DFT results

formula	symmetry	case	method	remark	result
V3Cr4	R-3	-	N12	-	DOS within ~0.4 eV of EF 0.906 states/eV per atom
CrNi5Zn4	P4/mmm	-	r2SCAN	-	V/N 11.4 Å^3/atom
Ge3Si5	P-4m2	Sn substituting for Si (next to 2 Ge and 2 Si), 1 in 20	r²SCAN+SOC	-	substitution energy 0.46 eV
GaAlBN3	Cc	neutral Al vacancy, 36-atom cell	GW (G0W0 from r²SCAN)	-	calculated maximum gap around the Fermi energy 3.029 eV
In2B3N5	Cm	neutral N vacancy (site 5 of 5), 30-atom cell, from the pure elements	r2SCAN	-	formation enthalpy 4.38 eV
YbHBr	No. 129	-	r2SCAN	-	bulk modulus K 23 GPa
In4NP3	No. 156	neutral phosphorus-site vacancy (V_P) (site 1 of 3), 32 atoms per supercell, pure elements as reference	r²SCAN-L	-	formation enthalpy 2.19 eV
Pb2CdSe3	P-3m1	(10-10) surface, 3.6 Å film	PBEsol	-	surface formation energy 0.46 J m⁻²
alpha-FeSi2	-	nickel-for-silicon substitution (Ni_Si), 1 out of 16	HSE06	-	DOS within ~0.4 eV of EF 0.177 states/eV per atom
Hf4RhCu	No. 123	neutral hafnium-site vacancy (V_Hf) (next to 4 Cu and 9 Hf), 24 atoms per supercell, pure elements as reference	HSE06	doubtful: it includes the strain energy of another functional's geometry	formation enthalpy 3.61 eV
CaAuSb	-	(10-10) film, about 8 Å thick	WC	-	calculated electronic band gap 0.15 eV
MgV2O4	No. 141	cobalt-for-vanadium substitution (Co_V), 1 out of 8	r2SCAN	-	DOS within ~0.4 eV of EF 0.437 states/eV per atom; spin polarization ratio near the Fermi energy -12.91 %; net spin magnetisation per cell 1.044 μB; maximum atom-resolved spin moment 2.598 μB
In7P2As2Sb3	No. 8	bismuth-for-arsenic substitution (Bi_As) (site 2 of 2), 1 out of 6	LDA	-	calculated energy separation between the highest filled and lowest empty states 0.000 eV
CuAl2-type Cr2B	-	manganese-for-chromium substitution (Mn_Cr), 1 out of 16	r²SCAN+rVV10	-	substitution energy 0.02 eV
WMoS3Te	No. 8	atomically thin sheet, 1-layer-thick film	rev-vdW-DF2	doubtful	ionization energy 6.14 eV
ScBi2SbSe6	No. 8	-	PET-MAD-S 1.6+D3(BJ) (machine-learned potential)	without LO-TO splitting	top zone-centre optical mode 243 cm-1